- thermal atomic layer deposition of Mo on Mo(111) from MoCl₄ and HCOOH, with MoCl₄ dosed first, doses: 10 Pa for 2 s then 100 Pa for 10 s, with 5 s purges: a mean-field microkinetic model on RPBE//rev-vdW-DF2 (worse than guessing on published processes) (remark: this model missed its lab check; saturation is unsure, as dense layers rebuild the surface; etching; that may be false, as this functional puts deposition too far uphill) net Mo GPC at 400 °C -2.7 atoms/nm²
- thermal ALD of MoSi2 on Si-terminated hexagonal MoSi2(10-11) from Mo(C6H6)2, then Si3H8, doses: 10 Pa for 2 s then 100 Pa for 10 s, with 5 s purges: a mean-field microkinetic model on rev-vdW-DF2 (worse than guessing on published processes) (remark: this model missed its lab check; the model has no sink for the precursor's carbon, so any that stays limits growth; no growth of MoSi2, with solid SiC favoured; that may be false, as this functional puts deposition too far uphill; the lack of growth may be false, as a ligand can't leave in the model) net Mo GPC at 200 °C 0.00 atoms/nm², net Si GPC at 200 °C 0.00 atoms/nm²